Simulation summary

Q: What does HSE06 give for InAl3P2As2 (Amm2)?
A: The lattice constant a is 4.010 Å, the lattice constant b is 8.048 Å, the lattice constant c is 11.36 Å, the density is 3.691 g/cm³, the mean distance to the nearest neighbour is 2.430 Å and the mean distance from As to its 4 nearest neighbours is 2.490 Å.

Task: estimate the r2SCAN result for Cs1 K1 Li4 Rb2 Te4 (#107).
Answer: lattice constant a 7.010 Å, lattice constant c 16.04 Å, density 3.712 g/cm³, mean distance to the nearest neighbour 3.139 Å, shortest distance from Cs to its first shell of neighbours 3.759 Å and longest distance from Cs to its first shell of neighbours 3.786 Å

Q: What does HSE06+D3 give for H1 Rh1 S2 (#31) (-1% isotropic strain within the (010) plane)?
A: The lattice constant a is 3.490 Å, the lattice constant b is 7.896 Å, the lattice constant c is 4.543 Å, the density is 4.457 g/cm³, the mean distance to the nearest neighbour is 1.831 Å and the shortest distance from Rh to its first shell of neighbours is 2.322 Å.

Task: estimate the r²SCAN+D3(BJ) result for GaBNAs (P-6m2).
Answer: lattice constant a 3.276 Å, density 4.383 g/cm³, mean distance to the nearest neighbour 1.891 Å, shortest distance from B to its first shell of neighbours 1.891 Å and longest distance from B to its first shell of neighbours 1.891 Å